Calculated properties

Formula  System  Theory  Remark  C 1s binding energy (referenced to the vacuum level of the adsorbate-free surface, calibrated to one measured line) [eV]
α-cristobalite SiO2(101) with 4.9 single silanols per nm²  C atom (in C3H9OSi; bonded to 3 H and Si; one of 2 alike) of the adsorbed product of the step O-SiMe3* + H2O2 → O-SiMe2(OMe)* + H2O (earlier: SiMe3(NMe2) binds at O-H and loses NMe2 as HNMe2), coverage 0.61 per nm²  r2SCAN ΔSCF on r2SCAN+rVV10 geometries  its lab check passed, but had no case like this; the product may have lower forms  289.87